Pd5PtSnSi2 in Pm
functional: r2SCAN
mean atomic volume: 15.2 Å³/atom